SG4 predicts that a neutral missing Bi atom in BiTi₃ in Pm3̄n, No. 223 (32-atom cell, Ti-rich) (remark: doubtful: it includes the strain energy of another functional's geometry) has an energy of formation of 3.5 eV. PET-OMat-S (machine-learned potential) gives SrAuP in Immm an arithmetic mean of the Voigt and Reuss shear moduli of 32.42 GPa, a VRH-averaged elastic modulus E of 83.32 GPa, a VRH Poisson's ratio of 0.285, a longitudinal sound velocity vl (polycrystalline) of 3.831 km/s, an aggregate shear-wave velocity VS of 2.101 km/s and a Debye temperature from elastic constants of 242.5 K. r2SCAN+rVV10 predicts that a BNi₂Pt(010) slab in Cmcm, No. 63 (8.3 Å film) has a work function φ of 5.3 eV. GGA-PBEsol gives PbO₂ (lead(IV) oxide) in Pnma, No. 62 a calculated bandgap energy of 0.0 eV. In experiments on PbO2 (β, P42/mnm), the optical gap is 1.7 eV. GGA-PBEsol gives an Ag₈Rh(100) slab in I4/mmm, No. 139 (8.5 Å film) (remark: doubtful) a work function φ of 4.3 eV. HSE12s gives an AuRbS₂(100) slab in P4/mbm, No. 127 (15.3 Å film) a calculated bandgap energy of 1.9 eV. SOGGA11 gives a neutral W-on-Mo antisite in Mo₂S₈TiW in Imm2, No. 44 (24-atom cell, from the pure elements) (remark: doubtful: it includes the strain energy of another functional's geometry) an energy of formation of 0.1 eV. r2SCAN+D3(BJ)-ATM gives Sb substituting for Zn in Zn2HfO4 in C2/m (1 in 10) a net μ_spin per cell of 1 μ_B and a highest spin magnetic moment among all atomic sites of 0.143 μ_B. HSE gives Mg₂SiO₄ (magnesium orthosilicate) in Cmc2₁, No. 36 a calculated max. energy gap near EF of 6.730 eV and a calculated energy separation between the highest filled and lowest empty states of 6.730 eV. In experiments on Mg2SiO4 (forsterite, Pnma), the band gap is 8.7 eV (300 K, normal-incidence specular reflectance). GGA-PBEsol predicts that a scheelite strontium tungstate(101) slab (14.8 Å film) has an EA of 1.3 eV. EAM (force field) gives Au₂Pt₇ in P3̄1m, No. 162 a frequency of the lowest Γ-point optical mode (negative values denote imaginary frequencies) of 51.51 1/cm. GGA-PBEsol predicts that a Br₃InSn(112̄0) slab in R3c, No. 161 (8.0 Å film) has a γ_surf of 0.1 J/m². MACE-MPA-0 (machine-learned potential) gives an Au₂Ba₈P(110) slab in C2/m, No. 12 (15.9 Å film) a γ_surf of 0.3 J/m². SevenNet-0 (machine-learned potential) predicts that a neutral O interstitial in PbSiO₃ (lead metasilicate) in P2/c, No. 13 (60-atom cell, from the pure elements) has an energy of formation of 1.7 eV. HSE predicts that a Ba₂GePd(112̄0) slab in R3m, No. 160 (4.5 Å film) has a calculated bandgap energy of 0.0 eV. HSE predicts that the (110) surface of RaTe in Fm-3m (12.6 Å film) has an average nearest-neighbor distance of 3.525 angstrom, an extent of the slab's atomic coordinates along the surface normal of 10.15 angstrom and a closest atom–atom distance of 3.474 angstrom. HSE predicts that a neutral interstitial O atom in AgCuF₆ in P312, No. 149 (24-atom cell) has a calculated max. energy gap near EF of 1.987 eV, a calculated energy separation between the highest filled and lowest empty states of 1.987 eV, a net μ_spin per cell of 0.000 μ_B and a highest spin magnetic moment among all atomic sites of 1.252 μ_B. BEEF-vdW predicts that Ag₄CoSc₅ in P4/mmm, No. 123 has a density of electronic states g(E) within roughly 0.2 eV on either side of the Fermi level of 0.892 states/eV per atom, a spin polarization around the Fermi energy of 1.94 % and a highest spin magnetic moment among all atomic sites of 0.983 μ_B. PBEsol0 predicts that a neutral P-on-Ga antisite (site 1 of 4) in InGa3P3As in Cm (32-atom cell) has a calculated energy separation between the highest filled and lowest empty states of 1.364 eV. GGA-PBEsol gives a neutral Zn-on-Cd antisite (site 1 of 2) in MgCd2Zn3S6 in Cm (36-atom cell) a calculated max. energy gap near EF of 1.796 eV and a calculated energy separation between the highest filled and lowest empty states of 1.796 eV. PBEsol+DMFT predicts that Pd₆Pt₂V in Fmmm, No. 69 has a largest long-lived d-shell local moment in the paramagnetic state of 0.339 μ_B and a maximum equal-time d-shell moment of 1.923 μ_B. r2SCAN+D3(BJ) gives a Co dopant on a Ga site in GaS (gallium(II) sulfide) in R3̄m, No. 166 (1 in 14) a net μ_spin per cell of 2 μ_B and a highest spin magnetic moment among all atomic sites of 1.968 μ_B. LDA gives MnPtSSe₃ in Pm, No. 6 a net spin moment of 0.5 μB/atom. PET-OMat-S (machine-learned potential) predicts that a Ge dopant on a Sb site in Al₂AsSb in C2/m, No. 12 (1 in 18) has a substitution energy E_sub of 0.2 eV. GGA-PBEsol predicts that a neutral Sb interstitial in NiPd₃Sb₈ in R3̄, No. 148 (24-atom cell) has a density of electronic states g(E) within roughly 0.4 eV on either side of the Fermi level of 0.402 states/eV per atom. LDA gives Hf₂MoPt in Fm3̄m, No. 225 a density of electronic states g(E) within roughly 0.4 eV on either side of the Fermi level of 0.440 states/eV per atom. HSE gives KNa₂RbSe₂ in P4mm, No. 99 a calculated bandgap energy of 2.9 eV. HSE gives the (010) surface of WCrO4 in Cmmm (6.7 Å film) (remark: not the ground state) a highest spin magnetic moment among all atomic sites of 2.946 μ_B. MACE-MPA-0 (machine-learned potential) gives the (10-11) surface of InGeBr3 in R-3 (12.2 Å film) a γ_surf of 0.1 J/m². r²SCAN predicts that SbSc₂Se in C2/m, No. 12 has a calculated bandgap energy of 0.0 eV. HSE12s predicts that As₃Ga₆NPSb in Pm, No. 6 has a calculated bandgap energy of 0.0 eV. HSE predicts that a thin film exposing the (110) face of AuMgPdY (about 12 Å thick, with Cu for the outermost Au) has a density of electronic states g(E) within roughly 0.2 eV on either side of the Fermi level of 0.524 states/eV per atom.